Calculated properties

## Co3In2Te2 (R-3m), spins alternating (0001) planes
PBEsol results
V/N: 18.1 Å3/atom